the aqueous oxidation of the Ge-Ge bond of Ge(OH)2-Ge on an edge of a ten-atom cage cut from germanium and capped with H, as on a (100) face (a cluster model of germanium) by HO2⁻, 3 further explicit waters, etchant at 1 mol/L, multistep oxidation by LC-ωPBE-D3(BJ)/SMD//B3LYP-D4 (remark: this method missed its lab check; ωB97M-V's barriers for Ge and SiGe are far above those from measured etch rates) → Gibbs energy barrier at 25 °C (largest rise from the reactants or any minimum reached first) 94.0 kJ/mol, log10 of the Eyring rate per bond in s⁻¹ (25 °C, 1 mol/L of etchant) -3.7
CaF2(111), ligand transfer F* + SiHCl(CH3)2 → Cl* + SiHF(CH3)2, which hands Cl to a top Ca atom (originally bonded to 7 F), 1.52 nm² cell by RPBE//r2SCAN+rVV10 (remark: not checked against measurements) → adsorption energy before reaction (negative if bound) 0.21 eV, reaction energy (from the separated reactants to the separated products) -0.32 eV, reaction energy (from the separated reactants to the adsorbed products, before desorption) -0.13 eV, desorption energy of the gaseous product -0.19 eV
amorphous In-Ga-Zn-O (In:Ga:Zn = 2:3:1), O atom (neighbours Ga at 1.84 Å (which has 4 O), Ga at 1.91 Å (5 O), In at 2.22 Å (5 O); 2.49 Å from the defect) at an O vacancy (charge 0; the missing O was bonded to 1 In and 2 Ga; nearest metals Ga at 1.5 Å, In at 1.9 Å, Ga at 2.4 Å, Ga at 3.3 Å and Ga at 3.7 Å) by r²SCAN (remark: such values missed their lab check; a learned potential made the glass) → quadrupole coupling C_Q of ¹⁷O 5.31 MHz, field-gradient asymmetry η 0.01
bare tetragonal SrTiO3(001), TiO2-ended, recoil ejection of Sr from the surface, PKA: Sr with 12 Sr–O bonds to the surface, depth from topmost atom: 1.85 Å, direction: outward normal, cell: 1.21 nm², temperature: 0 K by r²SCAN (remark: not checked against measurements) → frozen-atom removal energy (to take neutral Sr far away with every atom frozen) 10.95 eV
Si(100)-(2×1), with one OH and one H on each dimer, and every OH on the same side of the row, reaction O-H* + Zr(NMe2)4 → O-Zr(NMe2)3* + HNMe2 (first ligand exchange), 1.18 nm² cell by HSE06-D3(BJ)//r2SCAN+rVV10 (remark: not checked against measurements; other bonds change too) → reaction energy (from the separated reactants to the separated products) -1.75 eV, reaction energy (from the separated reactants to the adsorbed products, before desorption) -2.92 eV, desorption energy of the gaseous product 1.17 eV
non-crystalline In2O3, O atom (bonded to 3 In; to 4 In without the defect; 3.25 Å from the defect) at interstitial H (charge +1; as a hydroxyl; nearest metals In at 2.5 Å, In at 2.6 Å, In at 2.7 Å, In at 2.8 Å and In at 3.0 Å) by r²SCAN (remark: not checked against measurements; a learned potential made the glass; without the cell's charged background, about 0.2 eV higher per unit of positive charge; with the core hole its sign may differ) → initial-state O 1s binding-energy shift (relative to its element's mean in the defect-free film) -0.10 eV, initial-state O 1s binding-energy shift (relative to the same atom without the defect) -0.11 eV
non-crystalline InGaZnO4, O atom (bonded to 2 In and 2 Zn; 2.65 Å from the defect) at an O vacancy with one H 2.7 Å away (charge -1; as H on metal; the missing O was bonded to 1 In and 2 Zn; the metals nearest to the vacant site are Zn at 1.2 Å, Zn at 1.8 Å, In at 2.3 Å, Ga at 2.9 Å and Ga at 2.9 Å) by HSE06 on r2SCAN geometries (remark: such values missed their lab check; a learned potential made the glass; metals trap two of the electrons, and in HSE06 such forms are almost never as stable as charge +1) → quadrupole coupling C_Q of ¹⁷O 3.70 MHz
bulk GaSb (F-43m) in which Si substitutes for 6.25% of the Ga (N_Si = 1.1×10²¹ cm⁻³), regular array of uncharged dopant atoms, r2SCAN+rVV10-optimized cell of the undoped host, spin-orbit effects omitted by HSE06 on r2SCAN geometries (remark: this method missed its lab check) → calculated change in the band gap (undoped host with as many electrons in jellium) -0.010 eV